single F atom on freestanding 1L h-BN with one V_B defect, at the TS for diffusion through the layer
functional: rev-vdW-DF2 on r²SCAN+rVV10 geometries
size of the largest atomic moment that opposes the main one (in its PAW sphere): 0.58 μB
size of the largest atomic moment (in its PAW sphere): 0.58 μB